{"formula": "hexagonal ruthenium", "sg": "P63/mmc", "case": "interstitial Cl, another low-energy configuration, Cl with 4 neighboring Ru, 1.50 Å from the closest Ru site of the perfect crystal", "xc": "r2SCAN", "remark": "not checked against measurements; the small cell strains the interstitial, raising its energy", "ZPE-uncorrected site energy measured from the r2SCAN-preferred chlorine site (6-fold coordinated by ruthenium) [eV]": 0.08}
{"formula": "HfO2 on Si(110) with an interfacial SiO2 layer", "case": "Si atom (bonded to 3 O at 1.62 to 1.64 Å and 1 Si at 2.31 Å; 1.3 Å from the defect's centre; 2.1 Å into the amorphous SiO2 from the Si/SiO2 interface at the channel's upper face) at an O vacancy (charge 0; 2.5 Å into the amorphous SiO2 from the Si/SiO2 interface at the channel's upper face) in a stack", "xc": "PBEsol ΔSCF on HSE06 geometries", "remark": "atoms' shifts narrowly missed their lab check; one small model of the interface; the frozen core made Si's shifts 12% too large in test molecules; includes this model's interface dipole", "Si 2p binding energy minus its mean over interior atoms of the silicon without the defect [eV]": 2.47, "Si 2p binding energy shift due to initial-state effects, relative to the line averaged over the silicon interior before the defect is introduced [eV]": 0.92, "core-hole relaxation contribution to the Si 2p photoelectron binding-energy shift, with zero at the mean line inside the defect-free silicon [eV]": 1.55}